Computed values

| compound | case | functional | remark | result |
|---|---|---|---|---|
| reaction Ru(cod)(CO)3* → Ru(cod)(CO)2* + CO* on Ru(0001) precovered with 7.5 CO per nm² | 1.59 nm² cell, cod: 1,5-cyclooctadiene | harmonic transition-state theory on rev-vdW-DF2 | this method missed its lab check on clean surfaces' barriers; a ligand is bound by another atom than usual; may be too fast, as any rise to the separated fragments isn't counted | log10 of the forward rate constant in s⁻¹ at 200 °C 10.8; log10 of the forward rate constant in s⁻¹ at 300 °C 11.1; log10 of the forward rate constant in s⁻¹ at 400 °C 11.3 |
| IrF6* → IrF5* + F* on Ir(111) precovered with 5.8 CO/nm² | 1.03 nm² of surface per periodic cell | harmonic transition-state theory on optB88-vdW//rev-vdW-DF2 | the same calculation in rev-vdW-DF2 missed its lab check on clean surfaces' barriers; may be too fast, as any rise to the separated fragments isn't counted | log10 of the forward rate constant in s⁻¹ at 200 °C 11.6; log10 of the forward rate constant in s⁻¹ at 300 °C 11.8; log10 of the forward rate constant in s⁻¹ at 400 °C 12.0; log10 of the unblocked reaction probability per gas-surface encounter at 300 °C (no blocking by the layer) 0.0 |
| reaction H2* + I* → HI* + H* on Mo(321) precovered with 6.3 I per nm² | 1.11 nm² of surface per periodic cell | harmonic transition-state theory on r2SCAN+rVV10//rev-vdW-DF2 | the same calculation in rev-vdW-DF2 missed its lab check on clean surfaces' barriers; an adsorbed state may be short-lived; only an estimate, as no saddle converged | base-10 logarithm of the per-site forward rate constant in s⁻¹ at 200 °C and unit coverages -6.7; base-10 logarithm of the per-site forward rate constant in s⁻¹ at 300 °C and unit coverages -4.0; base-10 logarithm of the per-site forward rate constant in s⁻¹ at 400 °C and unit coverages -2.1; log10 of the site-normalized backward rate constant in s⁻¹ at unit coverages, 300 °C 4.6 |
| reaction Rh(C2H4)(Cp)* → Rh(Cp)* + C2H4* on Rh(100) | - | harmonic transition-state theory on optB88-vdW//rev-vdW-DF2 | the same calculation in rev-vdW-DF2 missed its lab check on barriers; a bond is so stretched that an adsorbate may be little more than its pieces; a pose with a barely broken bond is lower; the barrier may be far too high, as the path may not begin at the reactant's lowest pose | log10 of the forward rate constant in s⁻¹ at 200 °C 6.4; log10 of the forward rate constant in s⁻¹ at 300 °C 7.5; log10 of the forward rate constant in s⁻¹ at 400 °C 8.3 |